Calculated properties

- WMoSe4 (space group Pmmn): PBE+D3(BJ) cell length a 3.280 Å, unit cell dimension b 12.76 Å, cell parameter along the c axis 5.683 Å, mass density 8.321 g cm⁻³, mean NN distance 2.531 Å, minimum distance from Mo to its nearest neighbors 2.530 Å
- ordered W₀.₂₅Mo₀.₇₅S₂, 2D sheet, +4.5% uniaxial strain along a shortest lattice vector: GLLB-SC conduction-band effective mass 0.37 m₀
- Co3 Ni5 Si8 (space group Pm), +1% uniaxial strain along [001]: PBE density of electronic states g(E) within roughly 0.4 eV on either side of the Fermi level 0.345 states/eV per atom, strain energy 0.480 meV atom⁻¹, uniaxial stress (tension positive) 1.515 GPa
- Heusler TiFe₂Sn, -1.6% biaxial strain in the (001) plane: PET-OMat-S (machine-learned potential) strain energy 7.671 meV atom⁻¹, average in-plane stress (tensile positive) -5.656 GPa
- Nb1 W5 (space group Cmmm): PBEsol cell length a 3.167 Å, unit cell dimension b 4.482 Å, cell parameter along the c axis 13.47 Å, mass density 17.57 g cm⁻³, mean NN distance 2.725 Å, minimum distance from W to its nearest neighbors 2.719 Å
- Cu2 Th1 (space group P6/mmm): LDA E_f -0.17 eV/atom
- Ti3NiSi4 (space group Pm), +1% uniaxial strain along [010]: r2SCAN density of electronic states g(E) within roughly 0.2 eV on either side of the Fermi level 0.516 states/eV per atom
- V3Mn3Ga2N2 (space group P-4m2), -1.5% biaxial strain in the (110) plane: MACE-MPA-0 (machine-learned potential) strain energy 4.554 meV atom⁻¹, average in-plane stress (tensile positive) -4.096 GPa